DFT results

compound  functional  density [g/cm³]  energy above competing phases [meV/atom]  cohesive energy [eV/atom]  states at Fermi level [per eV per atom]
Cu3Au-type PdCu<sub>3</sub>  r²SCAN  9.96  -11  4.04  0.37